Simulation summary

HfWMo2N4 (P2/m), at 8 GPa
functional: PET-MAD-S 1.6 (machine-learned potential)
mean atomic volume: 10.2 Å³/atom